Cu2FeGeSe4 (Pmn2_1) by r2SCAN (remark: not the ground state) -> total magnetic moment per atom 0.50 μB per atom
ordered Hf1.5Ti0.5Fe (Amm2), using the Hf3TiRu2 cell parameters by r2SCAN -> total magnetic moment per atom 0.40 μB per atom
TiFeSi2 (Fm-3m) by r2SCAN -> total magnetic moment per atom 0.64 μB per atom
CrFCl2 (Immm), ε_biax = +2% in the (001) plane by vdW-DF-C09 -> total magnetic moment per atom 0.75 μB per atom
Sc2FeVO6 (R3), (0001) in-plane biaxial strain of -2.4%, no out-of-plane cell relaxation by r2SCAN (remark: doubtful: the run may have ended in a false, metastable or unconverged electronic or spin state) -> total magnetic moment per atom 0.63 μB per atom
MnTe2 (Cmce) by LDA -> total magnetic moment per atom 0.74 μB per atom
PuCl3, isolated sheet by HSE12 -> total magnetic moment per atom 1.25 μB per atom
MnCoPt6Ni (Fmm2) by r2SCAN -> total magnetic moment per atom 0.92 μB per atom